Simulation summary

Y2AlSb (space group No. 38) by r2SCAN+rVV10 → ε2 at 0.5 eV excluding the intraband (Drude) term 14, ε2 at 0.75 eV excluding the intraband (Drude) term 32, ε2 at 1 eV excluding the intraband (Drude) term 20, ε2 at 1.25 eV excluding the intraband (Drude) term 12, ε2 at 1.5 eV excluding the intraband (Drude) term 10, ε2 at 2 eV excluding the intraband (Drude) term 11
AgInSeS (space group No. 24) by r2SCAN+rVV10 → Ag-site Vzz -4.69 ×10²¹ V/m², Ag-site field-gradient asymmetry parameter 0.01, In-site Vzz 1.25 ×10²¹ V/m², In-site field-gradient asymmetry parameter 0.33, In quadrupolar coupling constant CQ (absolute value) 23.3 MHz, highest In NQR frequency 3.85 MHz
SrMoO3 (space group No. 123) by r2SCAN meta-GGA → average on-site plus induced spin moment μs per Mo 1.51 Bohr magnetons
Zr2ON2 (space group No. 1) by r2SCAN shifted to the HSE06 gap → photon energy at which the direct absorption coefficient reaches 1 μm⁻¹ 3.36 eV, calculated E_onset − Eg 0.49 eV, photon energy at which the direct absorption coefficient reaches 10 μm⁻¹ 3.92 eV, α at 589 nm (direct transitions only) 0.00 per μm, limiting efficiency of a 0.5-micrometre-thick solar cell based on the direct absorption spectrum 2.2 %